First-principles data

## hydroxylated wurtzite ZnO(0001), with 5.6 bridging OH per nm², ordered monolayer of the aminosilane C8H21NSi (O-H* + R-SiMe2(NMe2) → O-SiMe2R* + HNMe2, R = butyl), molecular coverage 2.77 nm⁻², 1 per periodic cell
optB88-vdW on rev-vdW-DF2 geometries results
remark: not checked against measurements; the polar slab has an unscreened field
energy change per molecule on reaction of the gas with the uncoated surface (negative if energy is released): -1.37 eV

## clean rutile SnO2(110) slab, ordered monolayer of the sulfonic acid C4H10O3S (R-SO3H → RSO3* + H*, R = butyl, H* on a surface anion), molecular coverage 3.11 nm⁻², 2 per periodic cell
BEEF-vdW on rev-vdW-DF2 geometries results
remark: not checked against measurements; sensitive to the slab's thickness
energy change per molecule on reaction of the gas with the uncoated surface (negative if energy is released): -2.48 eV

## bare Pt(111), ordered monolayer of the carboxylic acid C19H38O2 (R-COOH → RCOO* + ½ H2, R = octadecyl), 5 molecules per nm², 1 per cell
rev-vdW-DF2 results
remark: not checked against measurements
energy change per molecule on reaction of the gas with the uncoated surface (negative if energy is released): -1.64 eV
area-normalized reaction energy with respect to the uncoated substrate and the vapor (negative values favorable): -8.2 eV/nm²
φ (uncoated substrate): 5.99 eV

## unmodified rhodium (111), ordered monolayer of the phosphonic acid C4H11O3P (R-PO(OH)2 → RPO3* + H2, R = butyl), molecular coverage 4.6 nm⁻², 2 per periodic cell
optB88-vdW on rev-vdW-DF2 geometries results
remark: not checked against measurements
energy change per molecule on reaction of the gas with the uncoated surface (negative if energy is released): -1.30 eV

## OH-terminated 4H-SiC(0001), one OH per outermost Si atom, ordered monolayer of the silanetriol C2H8O3Si (O-H* + R-Si(OH)3 → O-Si(OH)2R* + H2O, R = ethyl), molecular coverage 4.88 nm⁻², 2 per periodic cell
optB88-vdW on rev-vdW-DF2 geometries results
remark: not checked against measurements; on the hexagonally stacked one of this polytype's two terraces; the silanes aren't cross-linked
energy change per molecule on reaction of the gas with the uncoated surface (negative if energy is released): -0.16 eV

## bare α-Al2O3(1-102) slab, ordered monolayer of the carboxylic acid C19H38O2 (R-COOH → RCOO* + H*, R = octadecyl, H* on a surface anion), molecular coverage 2.74 nm⁻², 2 per periodic cell
rev-vdW-DF2 results
remark: not checked against measurements
energy change per molecule on reaction of the gas with the uncoated surface (negative if energy is released): -4.24 eV
area-normalized reaction energy with respect to the uncoated substrate and the vapor (negative values favorable): -11.6 eV/nm²

## bare (110) surface of RuAl, ordered monolayer of the amine C6H7N (R-NH2 → RNH2*, R = phenyl), molecular coverage 3.19 nm⁻², 2 per periodic cell
optB88-vdW on rev-vdW-DF2 geometries results
remark: not checked against measurements; r2SCAN+rVV10's magnetism here may be an artefact; a ring has leant over, and binds through its carbons
energy change per molecule on reaction of the gas with the uncoated surface (negative if energy is released): -1.44 eV

## bare Cu(110), ordered monolayer of the thiol C4H10S (R-SH → RS* + ½ H2, R = butyl), 5.58 molecules per nm², 1 per cell
r2SCAN+rVV10 on rev-vdW-DF2 geometries results
remark: not checked against measurements; without the metal adatoms that real thiolates bind; a thicker slab binds a little more weakly
energy change per molecule on reaction of the gas with the uncoated surface (negative if energy is released): -1.98 eV